DFT results

With rev-vdW-DF2//r2SCAN+rVV10, we obtain for the reaction MoO2(acac)2 → MoO(acac)2* + O* (MoO2(acac)2 = bis(acetylacetonato)dioxomolybdenum) at a full inhibitor layer of acetic acid (bound by AcOH → C2H3O2* + ½ H2; 7.4 per nm²), less one molecule per cell, on clean W(110) (1.48 nm² cell) (remark: not checked against measurements; from a constrained structure, not a true saddle; its electronic state is in doubt; the inhibitors move aside, over an unknown barrier) an apparent activation energy relative to the separated reactants of 1.17 eV, an activation energy E_a referenced to the adsorbed state of 1.80 eV and a shift of the transition-state energy by the inhibitor, inhibited less uninhibited surface, each at its best site of 6.67 eV.

With r2SCAN+rVV10, we obtain for the reaction [C2H3O2]* + Ru(cymene)(chd) → [C2H3O2]Ru(cymene)* + chd (Ru(cymene)(chd) = (1,3-cyclohexadiene)(p-cymene)ruthenium) at a full inhibitor layer of acetic acid (bound by AcOH → C2H3O2* + ½ H2; 5.6 per nm²), less one molecule per cell, on bare TiN(100) (1.78 nm² cell) (remark: not checked against measurements; a higher saddle may lie on the way; from a constrained structure, not a true saddle) an apparent activation energy relative to the separated reactants of 2.75 eV and an activation energy E_a referenced to the adsorbed state of 3.85 eV.

With rev-vdW-DF2//r2SCAN+rVV10, we obtain for the reaction HfCl4 → HfCl3* + Cl* at a full inhibitor layer of 1-octanethiol (bound by OctSH → C8H17S* + ½ H2; 5.7 per nm²), less one molecule per cell, on clean Ru(0001) (1.57 nm² cell) (remark: not checked against measurements; the reference layer relaxed to a lower form; the top may be a constrained point on the way into the layer) an apparent activation energy relative to the separated reactants of 1.14 eV and a shift of the transition-state energy by the inhibitor, inhibited less uninhibited surface, each at its best site of 3.47 eV.

Calculations on the reaction O-H* + Hf(NMe2)4 → O-Hf(NMe2)3* + HNMe2 (Hf(NMe2)4 = tetrakis(dimethylamido)hafnium) at a full inhibitor layer of dichlorodimethylsilane (bound by SiMe2Cl2 + H* → SiC2H6Cl* + HCl; 3.3 per nm²) on a-HfO2 (6.7 OH/nm²) (1.19 nm² cell) with r2SCAN+rVV10 (remark: not checked against measurements; one patch of a glass that a learned potential made) yield an apparent activation energy relative to the separated reactants of 1.79 eV, an activation energy E_a referenced to the adsorbed state of 2.53 eV and a shift of the transition-state energy by the inhibitor, inhibited less uninhibited surface, each at its best site of 3.84 eV.

With r2SCAN+rVV10, we obtain for the reaction Ru(tmm)(CO)3 → Ru(CO)3* + tmm* (Ru(tmm)(CO)3 = tricarbonyl(trimethylenemethane)ruthenium) at a full inhibitor layer of butyltrihydroxysilane (bound by Si(nBu)(OH)3 → SiC4H11O3* + ½ H2; 5.4 per nm²) on clean Cu(111) (1.48 nm² cell) (remark: not checked against measurements; a surface atom is drawn up, over an unknown barrier; from a constrained structure, not a true saddle; its electronic state is in doubt; the reference layer relaxed to a lower form) an apparent activation energy relative to the separated reactants of 3.92 eV, an activation energy E_a referenced to the adsorbed state of 4.28 eV and a shift of the transition-state energy by the inhibitor, inhibited less uninhibited surface, each at its best site of 4.45 eV.

With rev-vdW-DF2//r2SCAN+rVV10, we obtain for the reaction Si(OH)(OtBu)3 → C12H27O4Si* + H* (by O-H scission, and then H2O leaves to the gas; Si(OH)(OtBu)3 = tris(tert-butoxy)(hydroxy)silane) at a full inhibitor layer of (dimethylamino)trimethylsilane (bound by SiMe3(NMe2) + H* → SiC3H9* + C2H7N; 2.8 per nm²) on a-SiO2 (4.1 OH/nm²) (1.45 nm² cell) (remark: not checked against measurements; a higher saddle may lie on the way; an unconfirmed saddle; one patch of a glass that a learned potential made; the slab has a lower form) an apparent activation energy relative to the separated reactants of 2.52 eV, an activation energy E_a referenced to the adsorbed state of 3.20 eV and a shift of the transition-state energy by the inhibitor, inhibited less uninhibited surface, each at its best site of 2.70 eV.

Calculations on the reaction Ru(EtCp)2 → C14H17Ru* + H* (by C-H scission, on the surface's metal atoms; Ru(EtCp)2 = bis(ethylcyclopentadienyl)ruthenium) at a full inhibitor layer of butanethiol (bound by BuSH → C4H9S* + ½ H2; 5.0 per nm²), less one molecule per cell, on Mo(110) surface covered by half a monolayer of oxygen on triply coordinated sites in a (2×1) pattern (1.82 nm² cell) with optB88-vdW//r2SCAN+rVV10 (remark: not checked against measurements; an unconfirmed saddle; the reference layer relaxed to a lower form) yield an apparent activation energy relative to the separated reactants of 1.43 eV, an activation energy E_a referenced to the adsorbed state of 2.27 eV and a shift of the transition-state energy by the inhibitor, inhibited less uninhibited surface, each at its best site of 1.81 eV.

Calculations on the reaction N-H* + HfCl4 → N-HfCl3* + HCl at a full inhibitor layer of pinacolborane (bound by HBpin + H* → BC6H12O2* + H2; 1.7 per nm²) on NH2/NH-terminated amorphous Si3N4 (4.3 NH2/nm², 4.3 NH/nm²) (1.16 nm² cell) with r2SCAN+rVV10 (remark: not checked against measurements; an unconfirmed saddle; its edge-sharing tetrahedra may be unusually reactive; one patch of a glass that a learned potential made; the slab has a lower form) yield an apparent activation energy relative to the separated reactants of -0.35 eV, an activation energy E_a referenced to the adsorbed state of 1.27 eV and a shift of the transition-state energy by the inhibitor, inhibited less uninhibited surface, each at its best site of 0.94 eV.